Simulation summary

Y₂NiZnSi₂ (Pmm2), 2.5 GPa by HSE => DOS near E_F (about ±0.2 eV) 0.406 states/eV per atom